DFT results

Formula & System & Theory & Remark & Result \\
\hline
free-standing wurtzite (P6_3mc) ZnO(0001) slab with 4 cation layers & (2×2) cell, OH⁻(ads) on the (+) face, H⁺(ads) on the (−) face, 2 of each per 36 Å² & r2SCAN+rVV10 & not checked against measurements & surface energy (mean of both faces, relative to the crystal and free H2O at 0 K) 0.6 J/m²; energy relative to the bulk wurtzite (P63mc) phase and free H2O at 0 K 172.7 meV per cation \\
O_i in amorphous InGaZnO$_4$ with a low mass density of 4.75 g/cm³ & at a site where it rests at charge 0 as a peroxide ion, with O bonded to Ga at 1.94 Å, Zn at 2.21 Å, and O bonded to Ga at 2.05 Å, In at 2.21 Å & DFT-r2SCAN & a learned potential made the glass; not checked against measurements, and a related check on crystals missed; the RPA puts such levels lower in energy; one site in one model; includes a lasting rearrangement of the glass & transition level below conduction band (0/-2) 1.09 eV \\
gaseous Hf(SMe)4 & name: tetrakis(methanethiolato)hafnium & binary-encounter-Bethe (BEB) theory on Hartree-Fock orbitals with an ωB97M-V threshold & not checked against measurements; Hartree-Fock's electronic state may differ from DFT's & total electron-impact ionization cross section at 70 eV 30.1 Å²; total electron-impact ionization cross section at 100 eV 28.6 Å²; total electron-impact ionization cross section at 200 eV 21.8 Å²; total electron-impact ionization cross section at 500 eV 12.4 Å²; total electron-impact ionization cross section at 1000 eV 7.46 Å² \\
a-Al$_2$O$_3$ with a surface OH coverage of 7.2 per nm² & reaction O-H* + Mo(PhEt)2 → O-Mo(PhEt)(PhEt·H)* (Mo(PhEt)2 = bis(ethylbenzene)molybdenum) at a full inhibitor layer of acetylacetone (enol) (bound by Hacac + OH* → C5H7O2* + H2O; 3.6 per nm²), less one molecule per cell,, lateral cell area: 1.11 nm² & HSE06-D3(BJ)//r2SCAN+rVV10 & not checked against measurements; a lower path may exist; an unconfirmed saddle; one patch of a glass that a learned potential made; the slab has a lower form & transition-state energy (relative to the separated reactants) 2.62 eV; shift of the transition-state energy by the inhibitor (inhibited less uninhibited surface, each at its best site) 2.26 eV \\